Computed values

| Formula | Space group | Case | Theory | Calculated band gap Eg [eV] |
|---|---|---|---|---|
| Sr2SnPbSi | Pm | - | PBEsol | 0.0 |
| trigonal Rb₂TeO₃ | P321, no. 150 | biaxially strained by -0.75% in the (0001) plane | HISS | 5.3 |